First-principles data

| Crystal | Case | Method | Remark | Result |
|---|---|---|---|---|
| a-InGaZnO₄ obtained at a quenching rate of 270 K ps⁻¹ | O atom (neighbours Ga at 1.87 Å (which has 4 O), Zn at 1.97 Å (4 O), Ga at 2.05 Å (4 O), Zn at 2.12 Å (4 O); 2.38 Å from the defect) at an O vacancy with one H 2.3 Å away (charge -1; as H on metal; the missing O was bonded to 2 In and 2 Zn; the metals nearest to the vacant site are Zn at 1.6 Å, In at 1.8 Å, Zn at 1.9 Å, In at 2.3 Å and Ga at 3.4 Å) | LAK on r2SCAN geometries | such values missed their lab check; a learned potential made the glass; it may ionize in a larger cell; metals trap two of the electrons, and in HSE06 such forms are almost never as stable as charge +1; the sign means little, as η is near 1 | ¹⁷O quadrupole coupling C_Q (eQV_zz/h) 3.38 MHz; asymmetry parameter of the nuclear quadrupole interaction 0.97 |
| amorphous InGaZnO_x (In/Ga/Zn molar ratio 2/3/1) | O atom (bonded to 2 Ga and 1 Zn; 2.88 Å from the defect) at interstitial H (charge -1; as H on metal; nearest metals In at 1.8 Å, Zn at 1.9 Å, Ga at 2.3 Å, In at 2.6 Å and In at 3.5 Å) | r2SCAN | such values missed their lab check; a learned potential made the glass; usually not the lowest form at this charge; includes a lasting rearrangement of the glass | ¹⁷O quadrupole coupling C_Q (eQV_zz/h) 5.54 MHz; asymmetry parameter of the nuclear quadrupole interaction 0.76 |
| amorphous In-Ga oxide (In:Ga = 1:5) | O atom (bonded to 1 In and 2 Ga at 1.87 to 2.08 Å), defect-free, quenched sample 3 | LAK on r2SCAN geometries | such values missed their lab check; a learned potential made the glass | ¹⁷O quadrupole coupling C_Q (eQV_zz/h) 6.00 MHz |
| amorphous Ga-Zn oxide (Ga:Zn = 1:1) | O atom (bonded to 1 Ga and 3 Zn; 3.74 Å from the defect) at interstitial H (charge -1; as H on metal; nearest metals Zn at 1.6 Å, Zn at 1.8 Å, Ga at 3.1 Å, Ga at 3.1 Å and Zn at 3.3 Å) | HSE06 on r2SCAN geometries | such values missed their lab check; a learned potential made the glass; usually not the lowest form at this charge | ¹⁷O quadrupole coupling C_Q (eQV_zz/h) -2.28 MHz |
| a-GaZnO (Ga:Zn = 5:1) | O atom (bonded to 1 Ga and 2 Zn; 2.08 Å from the defect) at interstitial H (charge +1; as a hydroxyl; nearest metals Ga at 2.4 Å, Zn at 2.6 Å, Ga at 2.6 Å, Zn at 3.1 Å and Ga at 3.1 Å) | LAK on r2SCAN geometries | such values missed their lab check; a learned potential made the glass; includes a lasting rearrangement of the glass | ¹⁷O quadrupole coupling C_Q (eQV_zz/h) 4.70 MHz |
| amorphous Ga-Zn oxide (Ga:Zn = 1:2) | O atom (bonded to 4 Zn; 3.01 Å from the defect) at interstitial H (charge -1; as a hydroxyl; nearest metals Zn at 2.2 Å, Zn at 2.4 Å, Zn at 2.5 Å, Zn at 2.6 Å and Zn at 2.7 Å) | LAK on r2SCAN geometries | such values missed their lab check; a learned potential made the glass; metals trap two of the electrons, and in HSE06 such forms are almost never as stable as charge +1; includes a lasting rearrangement of the glass; the sign means little, as η is near 1 | ¹⁷O quadrupole coupling C_Q (eQV_zz/h) 1.82 MHz |
| a-InGaO (In:Ga = 1:1) | O atom (bonded to 3 In and 1 Ga; to 3 In without the defect; 2.24 Å from the defect) at an O vacancy with one H 2.1 Å away (charge -1; as H on metal; the missing O was bonded to 2 In and 1 Ga; the metals nearest to the vacant site are Ga at 1.6 Å, In at 2.0 Å, In at 2.2 Å, In at 3.7 Å and Ga at 3.7 Å) | r2SCAN | such values missed their lab check; a learned potential made the glass; it may ionize in a larger cell; metals trap two of the electrons, and in HSE06 such forms are almost never as stable as charge +1 | ¹⁷O quadrupole coupling C_Q (eQV_zz/h) 2.57 MHz; asymmetry parameter of the nuclear quadrupole interaction 0.39 |
| amorphous InGaZnO_x (In/Ga/Zn molar ratio 1/4/1) | O atom (bonded to 1 In and 2 Ga at 1.83 to 2.24 Å), defect-free quenched configuration #5 | r2SCAN with semicore states | such values missed their lab check; a learned potential made the glass | ¹⁷O quadrupole coupling C_Q (eQV_zz/h) 5.74 MHz |
| a-GaZnO (Ga:Zn = 2:1) | O atom (bonded to 2 Ga and 2 Zn at 1.93 to 2.08 Å), defect-free quenched configuration #8 | LAK on r2SCAN geometries | such values missed their lab check; a learned potential made the glass | ¹⁷O quadrupole coupling C_Q (eQV_zz/h) 2.44 MHz |
| amorphous InGaZnO_x (In/Ga/Zn molar ratio 2/1/3) | O atom (bonded to 2 In, 1 Ga and 1 Zn; 3.05 Å from the defect) at an O vacancy (charge +2; the missing O was bonded to 2 In and 2 Zn; nearest metals In at 2.3 Å, In at 2.6 Å, Zn at 2.7 Å, Zn at 3.0 Å and Zn at 3.1 Å) | LAK on r2SCAN geometries | such values missed their lab check; a learned potential made the glass | ¹⁷O quadrupole coupling C_Q (eQV_zz/h) -2.90 MHz |
| amorphous In-Ga oxide (In:Ga = 1:2) | O atom (bonded to 3 In and 1 Ga; 3.18 Å from the defect) at an O vacancy with one H 4.3 Å away (charge +1; as H on metal; the missing O was bonded to 1 In and 2 Ga; the metals nearest to the vacant site are Ga at 1.9 Å, In at 2.0 Å, Ga at 2.3 Å, In at 2.9 Å and Ga at 3.5 Å) | r2SCAN | such values missed their lab check; a learned potential made the glass | ¹⁷O quadrupole coupling C_Q (eQV_zz/h) 3.18 MHz; asymmetry parameter of the nuclear quadrupole interaction 0.17 |
| amorphous In-Ga-Zn oxide (In:Ga:Zn = 3:2:1) | O atom (bonded to 1 In and 2 Ga; 3.52 Å from the defect) at interstitial H (charge -1; as H on metal; nearest metals Zn at 1.7 Å, In at 2.0 Å, Ga at 3.0 Å, In at 3.3 Å and Zn at 3.4 Å) | HSE06 on r2SCAN geometries | such values missed their lab check; a learned potential made the glass; usually not the lowest form at this charge; includes a lasting rearrangement of the glass | ¹⁷O quadrupole coupling C_Q (eQV_zz/h) 4.91 MHz |